Computed values

| Compound | System | Method | Remark | Shortest Si–O bond [Å] | Si-O bond length (max) [Å] | Surface–adsorbate Si–Cl bond length [Å] |
|---|---|---|---|---|---|---|
| dehydrated amorphous SiO2 surface exposing strained silicon atoms and bearing 1.4 free OH groups per square nanometer | surface Si atom (bonded to 3 O, and to Cl of the adsorbate; 1.5 Å below the adsorbate-free surface's top heavy atom) beside reacted HfCl4 (split into Cl3Hf (on O) and Cl (on Si)), 0.69 nm⁻² coverage | r2SCAN+rVV10 | one small patch, and a learned potential made the glass; the surface is metastable, as it has a lower form; other products may be lower | 1.61 | 1.63 | 2.03 |